DFT results

Task: estimate the harmonic transition-state theory on rev-vdW-DF2 result for the reaction Ta(CH3)3Cl* + AlH(CH3)2Cl* → Ta(CH3)4Cl* + AlH(CH3)Cl* on the Al-terminated Al3Ta(110) surface (remark: this method missed its lab check on barriers; close to its periodic image, so may depend on the cell's size).
Answer: log10 of the forward rate constant in s⁻¹ (200 °C, per site at unit coverages) -9.7, log10 of the forward rate constant in s⁻¹ (300 °C, per site at unit coverages) -6.1, log10 of the forward rate constant in s⁻¹ (400 °C, per site at unit coverages) -3.5 and log10 of the backward rate constant in s⁻¹ (300 °C, per site at unit coverages) 1.0